Simulation summary

[r2SCAN+rVV10] Si3N4(10-10) (β phase, NH2: 4.5 nm⁻², NH: 4.5 nm⁻²), Si atom (bonded to 2 H and 2 Cl, and to 2 N of the surface) of intact adsorbed SiH2Cl2, at a coverage of 0.76/nm²: d_min(Si–H) = 1.45 angstrom, maximum bond distance r_max(Si–H) = 1.48 angstrom, d_min(Si–Cl) = 2.25 angstrom, maximum bond distance r_max(Si–Cl) = 2.31 angstrom, shortest adsorbate–surface Si–N distance = 2.02 angstrom, max. Si-N bond length (adsorbate-substrate) = 2.03 angstrom